| Crystal | Space group | Method | Result |
|---|---|---|---|
| TiRaF6 | R-3m, #166 | r2SCAN+SOC | valence-band spin splitting 0.00 meV; valence-band linear Rashba/Dresselhaus spin-splitting coefficient 0.00 eV Å; SOC-induced conduction-band spin splitting 0.00 meV; spin-splitting coefficient αCB 0.00 eV Å |
| Ga2PtRhSr | P4/nmm, #129 | r2SCAN meta-GGA | electronic density of states at the Fermi level N(EF) 0.39 per eV per atom |
| MnBaF6 | Fm-3m, #225 | r2SCAN+U | dNN(Mn–F) 1.81 Å; dNN(Ba–F) 2.58 Å |
| Al3Ni2Ti3 | P-62m, #189 | r2SCAN meta-GGA | average QTAIM charge of Ti 1.26 e; average QTAIM charge of Ni -1.88 e; average QTAIM charge of Al -0.01 e |
| AlAu4Cu5 | P-1, #2 | r2SCAN meta-GGA | Fermi-level density of states g(EF) in the presence of SOC 0.29 per eV per atom |
| Mg2Ta2FeCoIr2 | P-4m2 | r2SCAN meta-GGA | average QTAIM charge of Mg 1.60 e; average QTAIM charge of Ta 1.23 e; average QTAIM charge of Fe -0.47 e; average QTAIM charge of Co -0.58 e; average QTAIM charge of Ir -2.30 e |
| Al2Pd8Se | C2/m, #12 | r2SCAN meta-GGA | main component Vzz of the EFG tensor at Al 0.37 ×10²¹ V/m²; electric field gradient asymmetry η at the aluminum nucleus 0.88; magnitude of CQ(Al) 1.30 MHz; maximum aluminum nuclear quadrupole resonance (NQR) frequency 0.350 MHz; main component Vzz of the EFG tensor at Se 3.22 ×10²¹ V/m²; electric field gradient asymmetry η at the selenium nucleus 0.79 |
| BSeF | R3m, #160 | r2SCAN+rVV10 | main component Vzz of the EFG tensor at F 15.0 ×10²¹ V/m²; electric field gradient asymmetry η at the fluorine nucleus 0.00 |